Computed values

According to HSE06-D3(BJ)//r2SCAN+rVV10, the reaction GeH3SiH3(g) + H* → SiH3* + GeH4(g) (exchange with a surface group; the molecule's Si atom gives one of its own H atoms to the leaving group, and takes the surface's) at a surface Si atom on H-passivated Si(110) (1.25 nm² cell) (remark: its k-points omit Γ, so the gap may be too wide) has a position of the reacted slab's lowest empty electronic state relative to E_vac after release of any product gas of -3.06 eV.